DFT results

Ti$_{2}$Cr$_{2}$C$_{3}$N in No. 166, neutral Ti-on-Cr antisite ($\mathrm{Ti_{Cr}}$), 32-atom cell by rev-vdW-DF2 -> D(E) averaged from about 0.4 eV below to about 0.4 eV above E$_{F}$ 0.508 states/eV per atom
Ti-Nb-Fe compound TiNbFe$_{4}$ in No. 216 by r2SCAN+rVV10 (remark: doubtful) -> D(E) averaged from about 0.4 eV below to about 0.4 eV above E$_{F}$ 0.920 states/eV per atom, spin polarization ratio near the Fermi energy 2.74 %, largest local magnetic moment (spin contribution) 2.459 μ_B
Ta-W-Co compound TaWCo$_{4}$ in No. 164 by GGA-PBEsol (remark: without LO-TO splitting) -> highest phonon wavenumber at q = 0 (without LO–TO splitting) 400 1/cm
Ta-Pt compound TaPt, (110) slab, about 9 Å thick ({11-22} on the underlying hexagonal axes), with Pd for the outermost Pt by GGA-PBEsol -> D(E) averaged from about 0.2 eV below to about 0.2 eV above E$_{F}$ 0.791 states/eV per atom
Ag-Zn-Ga compound AgZn$_{2}$Ga in No. 123, (110) facet, 9.6 Å film by r2SCAN+D4+SOC (remark: doubtful) -> D(E) averaged from about 0.2 eV below to about 0.2 eV above E$_{F}$ 0.206 states/eV per atom
Pt-Cu-Al compound Pt$_{2}$Cu$_{3}$Al$_{4}$ in No. 10, neutral B in an interstitial position ($\mathrm{B_{i}}$), 36-atom cell by r²SCAN -> maximum displacement of a host atom from its unrelaxed position 0.282 Å
lead sulfide Pb$_{6}$S$_{5}$ in No. 12, (110) facet, 11.8 Å film by GGA-PBEsol -> mean nearest-neighbour (NN) spacing 2.729 Å, distance between the top and bottom atomic planes of the slab 10.46 Å, separation of the closest pair of atoms 2.640 Å
barium strontium gallium oxide BaSrGa$_{4}$O$_{8}$ in No. 44, neutral Cu in an interstitial position ($\mathrm{Cu_{i}}$), 28-atom cell, from the pure elements by r²SCAN -> defect formation enthalpy ΔH$_{f}$ 2.96 eV
CaRuPb2O6 in P21/c, neutral O vacancy (site 1 of 3), 40-atom cell, from the pure elements by r²SCAN (remark: doubtful: it includes the strain energy of another functional's geometry) -> defect formation enthalpy ΔH$_{f}$ 2.34 eV
ordered Cd$_{0.2}$Hg$_{0.8}$Te in No. 82 by MVS -> calculated largest spacing between adjacent energy levels near the Fermi level 1.202 eV, calculated occupied-unoccupied gap 1.202 eV [expt.: Cd0.2Hg0.8Te (alloy, F-43m): band gap = 0.16 eV (298 K, optical absorption)]
Ga$_{2}$Al$_{2}$P$_{3}$Sb in No. 38, neutral vacancy on the Ga sublattice ($\mathrm{V_{Ga}}$) (next to 2 P and 2 Sb), 32-atom cell, from the pure elements by BLYP+D3(BJ) (remark: doubtful: it includes the strain energy of another functional's geometry) -> defect formation enthalpy ΔH$_{f}$ 1.87 eV
potassium thallium oxide KTlO$_{2}$ in No. 166, (11$\bar{2}$0) facet, 3.4 Å film by LAK -> valence band maximum below the vacuum level 4.70 eV
U3Au3Sn4 in I-43d, neutral Au-on-Sn antisite, 40-atom cell, from the pure elements by MACE-MPA-0 (machine-learned potential) (remark: not the ground state) -> defect formation enthalpy ΔH$_{f}$ 0.38 eV
K$_{2}$BiSbS$_{2}$Se$_{2}$ in No. 8 by GGA-PBEsol -> CBM effective mass 0.20 mₑ
hafnium palladium arsenide Hf$_{6}$PdAs$_{2}$ in No. 157 by HISS -> D(E) averaged from about 0.4 eV below to about 0.4 eV above E$_{F}$ 0.422 states/eV per atom
Mo-Al compound MoAl$_{5}$ in No. 182, W substitutional on Mo ($\mathrm{W_{Mo}}$), 1 in 6 by PBEsol+DMFT -> max. long-lived d moment (PM state) 0.018 μ_B, largest instantaneous d-shell magnetic moment 1.727 μ_B
francium cesium manganese bromide FrCsMn$_{2}$Br$_{6}$ in No. 187 by LDA+U+SOC (remark: not the ground state; doubtful: it includes the strain energy of another functional's geometry) -> mixing enthalpy with respect to P63/mmc FrMnBr$_{3}$ and P63/mmc CsMnBr$_{3}$ -0.092 meV atom⁻¹
LaSi$_{2}$TaO$_{8}$ in No. 82, Cl substitutional on O ($\mathrm{Cl_{O}}$) (site 2 of 2), 1 in 32 by r²SCAN -> M$_{tot}$ per cell 1 μ_B, largest local magnetic moment (spin contribution) 0.367 μ_B
Y-Co-Ir compound YCo$_{3}$Ir$_{2}$ in No. 191 by LDA (remark: doubtful: it includes the strain energy of another functional's geometry) -> ΔH$_{f}$ -0.12 eV per atom
iron nickel selenide FeNiSe$_{4}$ in No. 14 by GGA-PBEsol -> D(E) averaged from about 0.4 eV below to about 0.4 eV above E$_{F}$ 0.657 states/eV per atom, largest local magnetic moment (spin contribution) 0.030 μ_B, spin polarization ratio near the Fermi energy 0.12 %
barium scandium gold telluride BaScAuTe$_{3}$ in No. 11 by HSE -> ΔH$_{f}$ -1.33 eV per atom
Pt-Ni-Cu compound Pt$_{2}$NiCu$_{9}$ in No. 164, Fe substitutional on Pt ($\mathrm{Fe_{Pt}}$), 1 in 6 by HSE -> D(E) averaged from about 0.4 eV below to about 0.4 eV above E$_{F}$ 0.261 states/eV per atom, spin polarization ratio near the Fermi energy -12.30 %, M$_{tot}$ per cell 4.318 μ_B, largest local magnetic moment (spin contribution) 3.580 μ_B
scandium zinc oxide Sc$_{3}$ZnO in No. 221, neutral Sc-on-Zn antisite ($\mathrm{Sc_{Zn}}$), 40-atom cell by GGA-PBEsol -> D(E) averaged from about 0.4 eV below to about 0.4 eV above E$_{F}$ 0.671 states/eV per atom
Eu-In compound EuIn$_{4}$, (110) slab, about 9 Å thick, with Mg for the outermost In by r2SCAN+SOC -> work function Φ 3.27 eV